1. ZnRhF6 in R-3, (10-10) face, slab thickness = 5.8 Å: r2SCAN mean distance to the nearest neighbour 1.901 Å, distance between the film's outermost nuclei 6.564 Å, shortest distance between two atoms 1.822 Å
2. Cu2HgSnS2Te2 in Fmm2, In atom occupying a Hg lattice site (In_Hg), 1 out of 4: r²SCAN+SOC density of states within about 0.4 eV of the Fermi level 0.147 states/eV per atom
3. SrHfO3 in Cmcm, Ru atom occupying a Sr lattice site (Ru_Sr) (4-fold site), 1 out of 8: DSH (remark: doubtful) calculated widest gap near the Fermi level 3.663 eV; vs experiment: undoped SrHfO3 (cubic perovskite, Pm-3m): band gap = 6.1 eV
4. Ca5Cu2In in Fmmm: HSE06 density of states within about 0.4 eV of the Fermi level 0.510 states/eV per atom
5. A15 Nb3In: v2-sregTM density of states within about 0.4 eV of the Fermi level 1.316 states/eV per atom
6. ordered ZnSn0.5Si0.5P2 in I-4, Ge atom occupying a Si lattice site (Ge_Si), 1 out of 5: optB86b-vdW (remark: doubtful: it includes the strain energy of another functional's geometry) substitution energy 0.45 eV
7. Hf2Ir2CoNiAl2 in P-4m2, Ga substituting for Al, 12.5% Ga: PBEsol+DMFT largest lasting moment of a d shell in the paramagnet 0.707 μB, largest instantaneous moment of a d shell 1.515 μB
8. BaSrPtO3 in C2/m, (100) surface, 19.4 Å film: PBEsol electron affinity 1.60 eV
9. Mg5Sb in Cmmm, (100) face, slab thickness = 8.9 Å: r2SCAN mean distance to the nearest neighbour 3.122 Å, distance between the film's outermost nuclei 7.098 Å, shortest distance between two atoms 3.098 Å
10. ordered Hf0.25Ti0.25Zr0.5S2 in C2: TASK calculated band gap 1.32 eV
11. Sn6As2PSe6 in C2/m: rev-vdW-DF2 energy of formation -0.24 eV/atom
12. rhombohedral Al4C3 in R-3m, Sb substituting for Al (site 1 of 2), 1 in 28: LDA (remark: doubtful: it includes the strain energy of another functional's geometry) substitution energy 5.19 eV
13. CsZnInP2 in C2/m, (010) surface, 4.2 Å film: PBEsol ionization energy 4.04 eV
14. Y3Cu in P4/mmm, (110) face, slab thickness = 9.8 Å: HSE06 density of states within about 0.2 eV of the Fermi level 1.181 states/eV per atom
15. UO2F2, sheet: HISS ionization energy 11.15 eV
16. BaCu2Si in R-3m, neutral Si vacancy, 32-atom cell: r²SCAN+SOC density of states within about 0.4 eV of the Fermi level 0.450 states/eV per atom